Sc2Pt9Au [P4/mmm]
functional: r²SCAN
imaginary part of the interband dielectric function at 0.5 eV: 79
imaginary part of the interband dielectric function at 0.75 eV: 61
imaginary part of the interband dielectric function at 1 eV: 46
imaginary part of the interband dielectric function at 1.25 eV: 27
imaginary part of the interband dielectric function at 1.5 eV: 24
imaginary part of the interband dielectric function at 2 eV: 32

Ca2Pt4InGa3 [P-4m2]
functional: r²SCAN
imaginary part of the interband dielectric function at 3 eV: 7.3
imaginary part of the interband dielectric function at 5 eV: 6.6

Ti2FeGa [P4/mmm]
functional: r²SCAN
imaginary part of the interband dielectric function at 0.5 eV: 47
imaginary part of the interband dielectric function at 0.75 eV: 46
imaginary part of the interband dielectric function at 1 eV: 30
imaginary part of the interband dielectric function at 1.25 eV: 28
imaginary part of the interband dielectric function at 1.5 eV: 25
imaginary part of the interband dielectric function at 2 eV: 22

La5PdZn4 [P4/mmm]
functional: r²SCAN
imaginary part of the interband dielectric function at 3 eV: 8.5
imaginary part of the interband dielectric function at 5 eV: 8.3

Ta2Nb2C3 [C2/m]
functional: r²SCAN
imaginary part of the interband dielectric function at 3 eV: 18
imaginary part of the interband dielectric function at 5 eV: 12

Sc2MgGeC [P4/mmm]
functional: r²SCAN
imaginary part of the interband dielectric function at 0.5 eV: 12
imaginary part of the interband dielectric function at 0.75 eV: 12
imaginary part of the interband dielectric function at 1 eV: 17
imaginary part of the interband dielectric function at 1.25 eV: 18
imaginary part of the interband dielectric function at 1.5 eV: 18
imaginary part of the interband dielectric function at 2 eV: 18

Sr2Cu4AlSi [P-3m1]
functional: r²SCAN
imaginary part of the interband dielectric function at 3 eV: 6.0
imaginary part of the interband dielectric function at 5 eV: 4.7

Sr2AgZn3Sn4 [P-4m2]
functional: r²SCAN
imaginary part of the interband dielectric function at 0.5 eV: 59
imaginary part of the interband dielectric function at 0.75 eV: 26
imaginary part of the interband dielectric function at 1 eV: 17
imaginary part of the interband dielectric function at 1.25 eV: 14
imaginary part of the interband dielectric function at 1.5 eV: 17
imaginary part of the interband dielectric function at 2 eV: 20

Pd3Zn4 [R-3m]
functional: r²SCAN
imaginary part of the interband dielectric function at 3 eV: 7.5
imaginary part of the interband dielectric function at 5 eV: 4.7

Ir3ZnAl2 [P4/mmm]
functional: r²SCAN
imaginary part of the interband dielectric function at 0.5 eV: 36
imaginary part of the interband dielectric function at 0.75 eV: 20
imaginary part of the interband dielectric function at 1 eV: 9.4
imaginary part of the interband dielectric function at 1.25 eV: 8.2
imaginary part of the interband dielectric function at 1.5 eV: 10
imaginary part of the interband dielectric function at 2 eV: 13

BaMgCu2 [R-3m]
functional: r²SCAN
imaginary part of the interband dielectric function at 0.5 eV: 40
imaginary part of the interband dielectric function at 0.75 eV: 36
imaginary part of the interband dielectric function at 1 eV: 23
imaginary part of the interband dielectric function at 1.25 eV: 17
imaginary part of the interband dielectric function at 1.5 eV: 15
imaginary part of the interband dielectric function at 2 eV: 7.2

La5YS6 [C2/m]
functional: r²SCAN
imaginary part of the interband dielectric function at 0.5 eV: 14
imaginary part of the interband dielectric function at 0.75 eV: 6.1
imaginary part of the interband dielectric function at 1 eV: 3.3
imaginary part of the interband dielectric function at 1.25 eV: 2.2
imaginary part of the interband dielectric function at 1.5 eV: 1.9
imaginary part of the interband dielectric function at 2 eV: 1.7

CoN [F-43m]
functional: r²SCAN
imaginary part of the interband dielectric function at 0.5 eV: 72
imaginary part of the interband dielectric function at 0.75 eV: 51
imaginary part of the interband dielectric function at 1 eV: 40
imaginary part of the interband dielectric function at 1.25 eV: 46
imaginary part of the interband dielectric function at 1.5 eV: 46
imaginary part of the interband dielectric function at 2 eV: 24

Zr3RhAl3 [Cmcm]
functional: r²SCAN
imaginary part of the interband dielectric function at 3 eV: 12
imaginary part of the interband dielectric function at 5 eV: 8.9

MoGa2 [Cmcm]
functional: r²SCAN
imaginary part of the interband dielectric function at 0.5 eV: 13
imaginary part of the interband dielectric function at 0.75 eV: 16
imaginary part of the interband dielectric function at 1 eV: 19
imaginary part of the interband dielectric function at 1.25 eV: 16
imaginary part of the interband dielectric function at 1.5 eV: 14
imaginary part of the interband dielectric function at 2 eV: 13

Sr3Au4Zn2Al2 [P-3m1]
functional: r²SCAN
imaginary part of the interband dielectric function at 0.5 eV: 86
imaginary part of the interband dielectric function at 0.75 eV: 32
imaginary part of the interband dielectric function at 1 eV: 19
imaginary part of the interband dielectric function at 1.25 eV: 13
imaginary part of the interband dielectric function at 1.5 eV: 14
imaginary part of the interband dielectric function at 2 eV: 14

CuIn4SbS8 [R3m]
functional: r²SCAN
imaginary part of the interband dielectric function at 0.5 eV: 0.19
imaginary part of the interband dielectric function at 0.75 eV: 0.55
imaginary part of the interband dielectric function at 1 eV: 0.39
imaginary part of the interband dielectric function at 1.25 eV: 0.35
imaginary part of the interband dielectric function at 1.5 eV: 0.59
imaginary part of the interband dielectric function at 2 eV: 3.4

AgSnTeSe [R-3m]
functional: r2SCAN+rVV10
imaginary part of the interband dielectric function at 0.5 eV: 11
imaginary part of the interband dielectric function at 0.75 eV: 8.8
imaginary part of the interband dielectric function at 1 eV: 8.2
imaginary part of the interband dielectric function at 1.25 eV: 5.8
imaginary part of the interband dielectric function at 1.5 eV: 7.0
imaginary part of the interband dielectric function at 2 eV: 9.4

BaNi5P3 [Cmcm]
functional: r²SCAN
imaginary part of the interband dielectric function at 3 eV: 7.7
imaginary part of the interband dielectric function at 5 eV: 6.4

Tl2MnBr4Cl [P4/mmm]
functional: r2SCAN+U+rVV10
imaginary part of the interband dielectric function at 3 eV: 0.66
imaginary part of the interband dielectric function at 5 eV: 6.2

Y4PtTeS2 [P2/m]
functional: r²SCAN
imaginary part of the interband dielectric function at 3 eV: 6.1
imaginary part of the interband dielectric function at 5 eV: 7.3

Ba2MgAg4In3 [P-4m2]
functional: r²SCAN
imaginary part of the interband dielectric function at 0.5 eV: 60
imaginary part of the interband dielectric function at 0.75 eV: 42
imaginary part of the interband dielectric function at 1 eV: 35
imaginary part of the interband dielectric function at 1.25 eV: 26
imaginary part of the interband dielectric function at 1.5 eV: 21
imaginary part of the interband dielectric function at 2 eV: 13

Ba2Au7Ge [P-4m2]
functional: r²SCAN
imaginary part of the interband dielectric function at 3 eV: 7.4
imaginary part of the interband dielectric function at 5 eV: 5.1

Hf2Ni6Al [P-3m1]
functional: r²SCAN
imaginary part of the interband dielectric function at 0.5 eV: 80
imaginary part of the interband dielectric function at 0.75 eV: 49
imaginary part of the interband dielectric function at 1 eV: 42
imaginary part of the interband dielectric function at 1.25 eV: 34
imaginary part of the interband dielectric function at 1.5 eV: 30
imaginary part of the interband dielectric function at 2 eV: 24

Hf2AuAl2 [P4/mbm]
functional: r²SCAN
imaginary part of the interband dielectric function at 3 eV: 17
imaginary part of the interband dielectric function at 5 eV: 10

MgTi4Ir5 [P4/mmm]
functional: r²SCAN
imaginary part of the interband dielectric function at 0.5 eV: 79
imaginary part of the interband dielectric function at 0.75 eV: 27
imaginary part of the interband dielectric function at 1 eV: 25
imaginary part of the interband dielectric function at 1.25 eV: 24
imaginary part of the interband dielectric function at 1.5 eV: 21
imaginary part of the interband dielectric function at 2 eV: 23

Nb2RuGa3 [P63/mmc]
functional: r²SCAN
imaginary part of the interband dielectric function at 0.5 eV: 66
imaginary part of the interband dielectric function at 0.75 eV: 51
imaginary part of the interband dielectric function at 1 eV: 34
imaginary part of the interband dielectric function at 1.25 eV: 28
imaginary part of the interband dielectric function at 1.5 eV: 27
imaginary part of the interband dielectric function at 2 eV: 21

Y3Mg2RhIr2Sn [Amm2]
functional: r²SCAN
imaginary part of the interband dielectric function at 0.5 eV: 78
imaginary part of the interband dielectric function at 0.75 eV: 44
imaginary part of the interband dielectric function at 1 eV: 35
imaginary part of the interband dielectric function at 1.25 eV: 25
imaginary part of the interband dielectric function at 1.5 eV: 26
imaginary part of the interband dielectric function at 2 eV: 17

Ti6O2N [Pnnm]
functional: r²SCAN
imaginary part of the interband dielectric function at 3 eV: 15
imaginary part of the interband dielectric function at 5 eV: 6.8

Sr2Ir3Ge5 [Ibam]
functional: r²SCAN
imaginary part of the interband dielectric function at 0.5 eV: 64
imaginary part of the interband dielectric function at 0.75 eV: 36
imaginary part of the interband dielectric function at 1 eV: 24
imaginary part of the interband dielectric function at 1.25 eV: 20
imaginary part of the interband dielectric function at 1.5 eV: 22
imaginary part of the interband dielectric function at 2 eV: 15

Mg4Ga5 [C2/m]
functional: r²SCAN
imaginary part of the interband dielectric function at 0.5 eV: 106
imaginary part of the interband dielectric function at 0.75 eV: 69
imaginary part of the interband dielectric function at 1 eV: 55
imaginary part of the interband dielectric function at 1.25 eV: 52
imaginary part of the interband dielectric function at 1.5 eV: 52
imaginary part of the interband dielectric function at 2 eV: 39

Ni8SbAs2 [C2/m]
functional: r²SCAN
imaginary part of the interband dielectric function at 0.5 eV: 65
imaginary part of the interband dielectric function at 0.75 eV: 43
imaginary part of the interband dielectric function at 1 eV: 39
imaginary part of the interband dielectric function at 1.25 eV: 34
imaginary part of the interband dielectric function at 1.5 eV: 28
imaginary part of the interband dielectric function at 2 eV: 19